Computed values

At the PET-OMat-S (machine-learned potential) level, the (100) face of Ni3In (I4/mmm, tetragonal) (film 5.7 angstroms in thickness) shows an E_surf of 1.66 J/m². At the DFT-HSE06 level, the (11-20) face of Co2AuCu3Sn6 (P312, trigonal) (film 3.5 angstroms in thickness) (remark: doubtful: it includes the strain energy of another functional's geometry) shows an E_surf of 0.91 J/m². According to MACE-MPA-0 (machine-learned potential), the (100) face of Zr2Co2Sn (Cmmm, orthorhombic) (film 5.8 angstroms in thickness) has an E_surf of 1.79 J/m². At the PET-MAD-S 1.6 (machine-learned potential) level, the (001) face of Ba2NbN3 (C2/c, monoclinic) (film 13.1 angstroms in thickness) shows an E_surf of 0.80 J/m². At the r2SCAN+D3(BJ)-ATM level, the (11-20) face of La2LuScO6 (P-6m2, hexagonal) (film 5.6 angstroms in thickness) shows an E_surf of 1.25 J/m². At the PET-MAD-S 1.6 (machine-learned potential) level, the (11-20) surface of Y2ScN3 (P-3m1) (6.7 Å film) shows an E_surf of 2.17 J/m². At the PET-OMAD-S (machine-learned potential) level, the (010) face of Pt3SSe3Te2 (Cm, monoclinic) (film 3.9 angstroms in thickness) shows an E_surf of 0.55 J/m². At the DFT (LDA) level, the (010) face of YScNi2Zn (Imm2, orthorhombic) (film 10.4 angstroms in thickness) (remark: doubtful: it includes the strain energy of another functional's geometry) shows an E_surf of 1.79 J/m². At the DFT-r2SCAN level, the (010) face of Mg2Cd2STe3 (Cm, monoclinic) (film 6.7 angstroms in thickness) shows an E_surf of 0.37 J/m². At the DFT-HSE06 level, the (10-10) face of Fe2Si (P-62m, hexagonal) (film 5.6 angstroms in thickness) (remark: doubtful: it includes the strain energy of another functional's geometry) shows an E_surf of 1.82 J/m². According to DFT-HSE06, the (110) face of TiRu5Si4 (P4/mmm, tetragonal) (film 4.2 angstroms in thickness) (remark: doubtful: it includes the strain energy of another functional's geometry) has an E_surf of 2.23 J/m². According to DFT-HSE06, the (001) surface of AuAl8 (I4/mmm) (6.0 Å film) (remark: doubtful: it includes the strain energy of another functional's geometry) has an E_surf of 0.97 J/m². According to HISS, the (001) face of pyrite-type GeN2 (film 7.0 angstroms in thickness) (remark: doubtful: it includes the strain energy of another functional's geometry) has an E_surf of 2.05 J/m². According to PET-MAD-S 1.6 (machine-learned potential), the (11-20) face of Sr2CuGa (R3m, rhombohedral) (film 8.7 angstroms in thickness) has an E_surf of 0.68 J/m². At the HISS level, the (11-20) face of YHfPt4Ga2 (P-6m2, hexagonal) (film 6.4 angstroms in thickness) (remark: doubtful: it includes the strain energy of another functional's geometry) shows an E_surf of 1.74 J/m². According to DFT-r2SCAN, the (11-20) face of GdZnPO (R-3m, rhombohedral) (film 7.8 angstroms in thickness) has an E_surf of 1.05 J/m².